DFT results

non-crystalline Al38Si4.2O42.1N15.6 by r²SCAN+rVV10 (remark: a learned potential made the glass) → high-frequency relative permittivity (ε∞) 3.16, ε(0) 8.76
amorphous Hf37Al33La30 oxide by r²SCAN+rVV10 (remark: a learned potential made the glass) → high-frequency relative permittivity (ε∞) 3.80, ε(0) 18.3
non-crystalline Hf18Si9Zr6.3O66.7 by r²SCAN+rVV10 (remark: a learned potential made the glass) → high-frequency relative permittivity (ε∞) 3.76, ε(0) 15.1
non-crystalline Ti24.3Bi10.9O64.9 by r²SCAN+rVV10 (remark: a learned potential made the glass) → high-frequency relative permittivity (ε∞) 5.60, ε(0) 34.4